Computed values

Q: What does HSE06 give for AgCuSb [P4/nmm, #129]?
A: The mean density of states in a window of roughly ±0.2 eV centred on E<sub>F</sub> is 0.281 states/eV per atom.

Task: estimate the PBEsol result for ordered CdSe<sub>0.5</sub>S<sub>0.5</sub> [Cmmm, #65].
Answer: mean S–neighbor distance (4 nearest neighbors) 2.537 angstrom

Task: estimate the r2SCAN result for Hf<sub>Zr</sub> in Zr<sub>2</sub>Rh<sub>2</sub>Ag [P4/mbm, #127] (sublattice concentration 1/12).
Answer: mean density of states in a window of roughly ±0.4 eV centred on E<sub>F</sub> 0.630 states/eV per atom

Q: What does SevenNet-l3i5 (machine-learned potential) give for In<sub>3</sub>Au<sub>6</sub>BiSb<sub>2</sub> [Cm, #8]?
A: The E<sub>form</sub> is -0.1 eV atom⁻¹.

Q: What does PBEsol give for Ca2Ni3AlSi4 [P-4m2]?
A: The mean density of states in a window of roughly ±0.4 eV centred on E<sub>F</sub> is 0.423 states/eV per atom.

Task: estimate the HSE06 result for V<sub>Se</sub><sup>0</sup> (next to 3 Cr) in Cr<sub>3</sub>GaTiSe<sub>8</sub> [R3m, #160] (26-atom supercell, elemental reference states) (remark: doubtful: it includes the strain energy of another functional's geometry).
Answer: defect formation energy 2.1 eV

Task: estimate the BEEF-vdW result for Zn<sub>Al</sub> (next to 3 Cu and 3 Pt) in Pt<sub>2</sub>NiCuAl<sub>6</sub> [P3m1, #156] (sublattice concentration 1/24).
Answer: substitution energy 0.4 eV

Task: estimate the HSE06 result for the (110) surface of Ti<sub>2</sub>NbC<sub>2</sub>N [I4mm, #107] (slab thickness = 13.0 Å).
Answer: calculated energy gap 0.0 eV

Task: estimate the SCAN+rVV10 result for SrMg5SeS5 [P1].
Answer: directionally averaged hole effective mass (harmonic mean) 0.594 m_e

Task: estimate the PBEsol result for AgMnBr3 [C2/m].
Answer: bulk modulus B<sub>0</sub> 24 GPa

Q: What does r2SCAN give for Mg<sub>9</sub>In<sub>2</sub>Al [P4/mmm, #123]?
A: The unit-cell edge length a is 4.439 angstrom and the c is 13.22 angstrom.

Q: What does PBEsol give for the (11-20) surface of BaRhO6I [P312] (5.2 Å film)?
A: The calculated energy gap is 0.8 eV.

Q: What does HSE06 give for La substituting for Ba in BaCu2S2 [I4/mmm] (1 in 5)?
A: The calculated HOMO-LUMO energy gap ΔE<sub>HL</sub> is 0.000 eV.

Q: What does SevenNet-0 (machine-learned potential) give for Ar<sub>i</sub><sup>0</sup> in BaN<sub>3</sub>Cl [P2<sub>1</sub>/m, #11] (30-atom supercell, elemental reference states)?
A: The defect formation energy is 0.7 eV.

Task: estimate the HSE06 result for the (010) surface of BaN<sub>6</sub> [P2<sub>1</sub>/m, #11] (slab thickness = 6.5 Å).
Answer: nearest-neighbor distance averaged over all atoms 1.389 angstrom, separation of the film's two opposite outermost atomic planes 5.171 angstrom and minimum nearest-neighbour distance 1.149 angstrom

Task: estimate the WC result for the (100) surface of PbClI [P4/nmm, #129] (slab thickness = 14.2 Å).
Answer: EA 3.9 eV